amorphous In-Ga-Zn oxide (In:Ga:Zn = 3:2:1), In atom (bonded to 5 O; 2.48 Å from the defect) at an O vacancy (charge 0; the missing O was bonded to 1 In, 1 Ga and 1 Zn; nearest metals Zn at 1.5 Å, Ga at 1.7 Å, In at 2.5 Å, In at 3.1 Å and Ga at 3.4 Å) by r2SCAN (remark: not checked against measurements; a learned potential made the glass; with the core hole its sign may differ) -> initial-state contribution to the In 1s binding energy shift from the average over In atoms in the defect-free film 0.43 eV, In 1s binding energy shift without final-state effects, relative to the same atom in the absence of the defect 0.29 eV
a-In–Ga–Zn–O with cation ratio In:Ga:Zn = 5:1:6, O atom (of a hydroxyl; neighbours In at 2.19 Å (which has 5 O), In at 2.19 Å (6 O), In at 2.25 Å (5 O); H at 0.969 Å; 0.97 Å from the defect) at interstitial H (charge +1; as a hydroxyl; nearest metals In at 2.5 Å, In at 2.6 Å, In at 2.7 Å, Ga at 2.7 Å and Zn at 3.0 Å), spectral broadening 1 eV, measured ZnO peak used as the energy calibration standard by r2SCAN with half a core hole (remark: such values missed their lab check; a learned potential made the glass) -> E_onset (O K-edge, σ = 0.25 Mb) 533.80 eV, intensity-weighted mean energy of the O K-edge absorption (528–548 eV) 539.91 eV, O K-edge XANES peak energy (peak 1 of 3) 536.1 eV, O K-edge XAS peak position (peak 2 of 3) 539.7 eV, photon energy at the 3rd of 3 O K-edge absorption maxima 542.2 eV
Cl-terminated Si₀.₅Ge₀.₅(100)-(2×1) (one Cl per dimer atom), N atom (in C8H24HfN4; bonded to 2 C and Hf, and to Si of the surface) of reacted Hf(NMe2)4 (turned into C8H24ClHfN4 (with Cl from the slab, on Si)), adsorption density 0.82 nm⁻² by r2SCAN on r2SCAN+rVV10 geometries (remark: one random arrangement of the alloy; other products may be lower) -> ground-state Bader charge of N -1.50 e, Bader charge of N with the core hole (hole charge included) -1.32 e, core-hole-induced increase in the adsorbate's Bader electron count (overestimates CT) 0.24
titanium aluminum nitride (Ti₂AlN) [P6₃/mmc], F trapped at a vacancy of N, F adjacent to 6 Ti, relative to the defect-free crystal and gas-phase F₂, pure N as reservoir for the removed N by r2SCAN (remark: not checked against measurements) -> energy of solution ΔE_sol (ZPE not included) 1.19 eV, solution energy E_sol including zero-point energy 1.22 eV
tungsten silicide (WSi₂) [I4/mmm], point defect Sc(W), chemical potentials bounded by the elemental phases or spontaneous vacancy formation, competing compounds not considered by optB86b-vdW on r2SCAN geometries (remark: not checked against measurements; may not be converged with the cell's size) -> Sc impurity formation energy in the W-rich limit, referenced to bulk Sc 0.64 eV, Sc impurity formation energy in the Si-rich limit, referenced to bulk Sc -0.28 eV
C on Si's site near the interface of nitrided SiO2 on the polar faces of 4H-SiC, 1.1 Å into the 4H-SiC from interface 2, the C face, (000-1), of 4H-SiC against nitrided SiO2, at a site bonded to 2 C + 2 N by HSE06 (remark: one site in one model; its rebonding leaves an atom further out short of a bond) -> total spin moment in charge state +1 1 μ_B, minimum bond length at the C atom (C–N bond), charge state +1 1.253 angstrom, q_IAO(C), charge state +1 0.20 e, largest atomic Hirshfeld spin population, on Si, charge state +1 0.52 μ_B
monoclinic HfO2 [P21/c], Lu on Hf's site next to interstitial Cu, charge +2 by r2SCAN (remark: such values missed their lab check) -> initial-state O 1s core-level shift (CLS, binding-energy scale) from the perfect lattice for one atom in the shell 3.1 Å from the defect center, ranked 3rd of the shell's 3 site classes by decreasing value 0.49 eV, initial-state O 1s core-level shift (ΔBE) from pristine bulk for one atom in the shell 3.1 Å from the defect center, ranked 2nd of the shell's 3 site classes by decreasing value 1.75 eV, initial-state ΔE_B(O 1s), defective minus perfect crystal, for a single atom 3.1 Å from the defect centre (highest signed value of 3 site types there) 1.83 eV, ΔE_B(O 1s) w.r.t. perfect bulk (initial-state approx., 1 atom, 3.3 Å from defect center) 0.22 eV, ΔE_B(O 1s) w.r.t. perfect bulk (initial-state approx., 1 atom, 3.6 Å from defect center) 0.11 eV, ΔE_B(O 1s) w.r.t. perfect bulk (initial-state approx., 1 atom, 4.1 Å from defect center) 0.65 eV
clean (010) surface of β-Ga₂O₃, C atom (in CHO2; bonded to H and 2 O) of reacted HCOOH (split into CHO2 (on Ga) and H (on O)), adsorption density 0.73 nm⁻² by r2SCAN+rVV10 (remark: the surface is metastable, as it has a lower form; other products may be lower) -> bond length d(C-H) 1.10 angstrom, shortest C–O bond length 1.25 angstrom, largest bonded C–O distance 1.27 angstrom, vertical position with respect to the top non-H surface atom prior to adsorption 2.2 angstrom
Al7BN8 [No. 8], substitutional Bi impurity at the Al site, an ordered alloy, on the 4b site with 4 N neighbours at a mean 1.88 Å by DD-RSH-CAM -> highest stable charge state 2 e
monoclinic ZrO2 [P21/c], Y on Zr's site, charge 0, spin 1/2, about C1 symmetry, nucleus: O with 2 Zr at 2.00 to 2.12 Å and 1 Y at 2.17 Å, 2.89 Å from the atom with the most spin by HSE06 (remark: a lower, rearranged state exists) -> atomic p spin population ρ_p (PAW sphere) 0.027 electrons
ZnInGaO4 [R3m], Ca on In's site, with the pure elements as reservoirs by HSE06 (remark: not checked against measurements) -> formation energy at the VBM for charge state +1 -0.82 eV, formation energy at the VBM for charge state -1 0.17 eV
H₂* → 2 H* on Al/Rh-terminated RhAl(110) at 8.9 CH₃ nm⁻² precoverage, simulation cell of 1.01 nm² in the surface plane by rev-vdW-DF2 (remark: this method missed its lab check on clean surfaces' barriers; getting through the layer probably has a higher barrier) -> E_TS − E_IS, with the adsorbed reactant as initial state 0.27 eV, E_TS − E(separately adsorbed products) 0.45 eV, transition-state level on the energy profile, with the gas-phase reactant as zero 0.21 eV
GaN(10-10) with 1 ML NH₂ atop surface Ga and 1 ML H atop surface N (one per site), band of the antisymmetric N-H stretch of hydrogen-bonded NH2 bonded to Ga (one mode per cell) at the reacting site after the step N-H* + SiMe3(NMe2) → N-SiMe3* + HNMe2, lateral cell size 1.0 nm² by r2SCAN+rVV10 (remark: the product may have lower forms) -> mean length of the bonds involved in the stretch 1.014 angstrom, k_∥ (Cartesian, interatomic, along the bond) 41.1 eV/Å², hydrogen-bonding distance r(H···C) 2.53 angstrom
nickel silicide (NiSi) [Pnma], Pt-O pair (Pt on Ni's site and O off-centre on a vacant Ni site), MnP prototype, 96 atoms in the defect-free supercell by r2SCAN (remark: not checked against measurements; may include binding to the vacancy beside O; the interaction reaches far, so further shells and periodic images may matter; only an order of magnitude, with no vibrational entropy) -> common logarithm of the equilibrium pair formation constant at 100 °C (pairs over the product of unbound solutes, each normalised per host atom, at infinite dilution) 2.9, common logarithm of the equilibrium pair formation constant at 400 °C (pairs over the product of unbound solutes, each normalised per host atom, at infinite dilution) 2.1
the first intermediate in the aqueous cleavage of the Si-N bond of Si(CH3)(NH2)2-NHSiH3 (a cluster model of SiCN) by water (helped by NH3), 3 further explicit waters, etchant at 1 mol/L, associative path; at this point: adduct by B3LYP-D4/C-PCM -> length of the Si–N bond to the leaving group 1.764 angstrom, internuclear separation R(Si–O) of the new bond 1.887 angstrom, angle between the newly formed bond and the leaving-group bond 84 deg
OH on Mo(321) precovered with 1.2 ethylbenzene molecules per nm², 1.67 nm² cell, PhEt: ethylbenzene by RPBE//rev-vdW-DF2 (remark: the same calculation in rev-vdW-DF2 missed its lab check on clean surfaces; the clean surface's cell may differ in width) -> ΔE_ads relative to the clean surface (positive = weaker adsorption) 0.03 eV
gas-phase conversion of Ta(N(CH₃)₂)5 to Ta(N(CH₃)₂)4(SiHCl₂) by SiH₂Cl₂ with elimination of HN(CH₃)₂ by r2SCAN-D4//ωB97X-D3(BJ) (remark: not checked against measurements) -> enthalpy of reaction at 298 K 45.3 kJ/mol
4H-SiC [P6₃mc], complex formed by F incorporated on the C sublattice and vanadium incorporated on the Si sublattice, 4H polytype, charge 0, spin 1, on the hexagonal site of Si and the quasi-cubic site of C, about Cs symmetry, nucleus: Si with 4 C at 1.86 to 1.89 Å, 3.05 Å from the atom with the most spin, mean of 2 alike by r2SCAN on HSE06 geometries -> integrated spin magnetization in the atom's Voronoi volume 0.007 electrons
Al₂O₃ cluster model Al(OH)₂(H₂O)-OAl(OH)₂(H₂O) in the intermediate state of its Al–O bond-breaking reaction with Cl⁻ in water, 3 further explicit waters, etchant at 1 mol/L, a path on which the metal first binds the new group; at this point: with the bond whole and a new group other than water on the metal by ωB97M-V/SMD//B3LYP-D4 -> Wiberg bond order between the central Al and the leaving O 0.41, Wiberg index of the Al–Cl bond just formed 0.53
amorphous In-Zn oxide (In:Zn = 1:1), O atom (bonded to 4 In; to 3 In without the defect; 2.91 Å from the defect) at interstitial H (charge -1; as H on metal; nearest metals In at 1.8 Å, Zn at 2.6 Å, In at 3.1 Å, Zn at 3.1 Å and Zn at 3.1 Å) by LAK on r2SCAN geometries (remark: such values missed their lab check; a learned potential made the glass; usually not the lowest form at this charge) -> electric quadrupole coupling constant C_Q of the O-17 nucleus 2.88 MHz
a-In–Ga–Zn–O with cation ratio In:Ga:Zn = 2:1:3, O atom (bonded to 3 In; to 3 In and 1 Zn without the defect; 1.99 Å from the defect) at interstitial H (charge +1; as a hydroxyl; nearest metals Ga at 2.4 Å, In at 2.5 Å, Zn at 2.6 Å, Zn at 2.7 Å and In at 3.2 Å) by r2SCAN (remark: not checked against measurements; a learned potential made the glass; includes a lasting rearrangement of the glass; without the cell's charged background, about 0.2 eV higher per unit of positive charge; with the core hole its sign may differ) -> initial-state contribution to the O 1s binding energy shift from the average over O atoms in the defect-free film -0.50 eV, O 1s binding energy shift without final-state effects, relative to the same atom in the absence of the defect -0.14 eV
TiF₄ adsorbate on the aluminum-terminated (110) face of Al₃Ti already covered by 17.1 additional aluminum atoms per square nanometer, simulation cell of 1.4 nm² in the surface plane by RPBE//rev-vdW-DF2 (remark: the same calculation in rev-vdW-DF2 missed its lab check on clean surfaces) -> adsorption energy E_ads (negative = bound) 0.07 eV
clean W(110), surface W atom (bonded to 10 W, and to Cl of the adsorbate; level with the adsorbate-free surface's top heavy atom; one of 7 alike) beside reacted NbCl5 (split into Cl2Nb (on W) and 3 × Cl (on W)), adsorption density 0.88 nm⁻² by r2SCAN ΔSCF on r2SCAN+rVV10 geometries (remark: its lab check passed, but had no case like this; other products may be lower) -> W 4f7/2 BE (vs. E_F, one-point calibration to experiment) 31.26 eV, ΔE_B(W 4f7/2) relative to the substrate line -0.13 eV, initial-state contribution to the substrate-referenced tungsten 4f7/2 binding-energy shift 0.02 eV, final-state contribution to the W 4f7/2 core-level shift relative to the substrate peak -0.15 eV
Ho-substituted Pbca Hf₀.₅Zr₀.₅O₂ (antipolar orthorhombic), Ho/(all cations) = 18.8%, compensating O vacancy site fraction = 4.69%, unstressed, disorder represented by a single Hf₁₃Zr₁₃Ho₆O₆₁ quasirandom cell by LDA (remark: not checked against measurements; the polar phase is strongly distorted; a more distorted form of the stress-free polar phase is lower; the antipolar phase is strongly distorted; a more distorted form of the stress-free antipolar phase is lower) -> ΔE relative to the polar Pca2_1 phase -18.8 meV per formula unit
S-vacancy–H complex near the interface of h-BN on a single MoS₂ layer, located in the single layer of MoS₂, 1.5 Å off interface #1 by r2SCAN+rVV10 (remark: one site in one model; includes a wider rearrangement of the stack; a broken-symmetry spin state; not checked against measurements) -> energy gain on capture of a free H atom (positive if bound) without change of the charge state -1 2.81 eV, energy released on binding a free H atom, Fermi level at the conduction band minimum of monolayer MoS₂ 2.81 eV
Si on Hf's site near the interface of monoclinic HfO2(001) on amorphous SiO2, 1.3 Å into monoclinic HfO₂ from interface 1, site bonded to 7 O by HISS (remark: one site in one model; a metastable level in HSE06; the same calculation in HSE06 missed its lab check) -> thermodynamic transition level ε(+1/0) referenced to the valence band maximum of monoclinic HfO₂ 1.38 eV, thermodynamic transition level ε(0/-1) referenced to the valence band maximum of monoclinic HfO₂ 6.14 eV, thermodynamic transition level ε(-1/-2) referenced to the valence band maximum of monoclinic HfO₂ 5.58 eV
a-In–Ga–Zn–O with cation ratio In:Ga:Zn = 1:3:6, O atom (bonded to 2 In and 1 Ga at 1.84 to 2.16 Å), undefected host, quenched structure no. 5 by LAK on r2SCAN geometries (remark: such values missed their lab check; a learned potential made the glass) -> electric quadrupole coupling constant C_Q of the O-17 nucleus 2.66 MHz
reaction SiH₂F₂* → SiHF₂* + H* on Si-terminated ZrSi₂(021) (axes c < a < b) by rev-vdW-DF2 (remark: DFT didn't follow the whole path) -> length of the breaking Si-H bond in the transition state 1.69 angstrom, ν‡ (magnitude of the imaginary frequency, fixed slab) 35 1/cm, net Bader charge on the adsorbate in the activated complex -0.41 e, ΔZPE‡ (forward) -0.03 eV
the reaction SiH3N(CH3)2* → N(CH3)2* + SiH3* on Si-terminated NbSi2(10-12) precovered with 16.3 F per nm², 1.53 nm² cell by harmonic transition-state theory on rev-vdW-DF2 (remark: this method missed its lab check on clean surfaces' barriers; the layer has a lower arrangement that the search missed; a structure isn't fully relaxed; the surface itself rearranges; the layer rearranges into a higher form than its reference, and a lower one may exist; may include a further rebuilding of the surface; the barrier may be too low, as DFT didn't follow the whole path; may be too fast, as any rise to the separated fragments isn't counted) -> base-10 logarithm of the reaction probability per incident gas molecule at 300 °C, if not blocked by the layer -20.0
a shorted capacitor of polar (Pca21) Hf0.5Zr0.5O2 (001) between Mo(110) electrodes, 8 cation planes thick, ordered alloy, bcc Mo strained to fit the film, abrupt single-domain model, polarization counted from cubic fluorite, with Ti in place of the metal of the electrode's first plane at its top interface, polarized away from the top interface by RPBE on r2SCAN+rVV10 geometries (remark: the same calculation in HSE06 missed its lab check) -> electron injection barrier at the electrode from which the polarization points away 0.93 eV, electron barrier Φ_e at the interface with positive bound polarization charge 1.46 eV, Φ_p (P pointing away from the interface) 3.23 eV, hole barrier Φ_h at the interface with positive bound polarization charge 2.70 eV
Co_6/AlN(10-10) (clean surface), most stable structure located, not reacted with the substrate by PBEsol (remark: the same calculation in r2SCAN+rVV10 missed its lab check; a larger cell may hold a lower, longer shape) -> energy per atom to break the cluster up completely into isolated adatoms on the surface 1.00 eV, E_detach (one atom to an isolated adatom) 1.17 eV, excess energy per atom relative to the bulk metal 1.51 eV, cluster binding energy per atom with respect to atoms in vacuum (> 0 if bound) 4.31 eV, energy to split into supported clusters of 4 and 2 atoms 2.25 eV, energy to split into supported clusters of 3 and 3 atoms 1.09 eV
(101) surface of α-cristobalite SiO₂ with 4.9 Q³ silanols/nm², band of the Si-O stretch of O bonded to Hf and Si (mixed with the Si-O stretch of OH bonded to Si; one mode per cell) at the reacting site after the step O-Hf(OMe)3* → O-HfH(OMe)2* + H2C=O (earlier: Hf(OMe)4 monomer binds at O-H and loses OMe as MeOH), lateral cell size 1.6 nm² by PBEsol (remark: such values missed their lab check in r2SCAN+rVV10; another conformer than in r2SCAN+rVV10; the product may have lower forms) -> vibrational frequency in the harmonic approximation 997 1/cm